Simulation summary

## NiYP2 (100) surface [I-4m2, No. 119], d_slab = 9.4 Å
LDA results
workfunction: 4.2 eV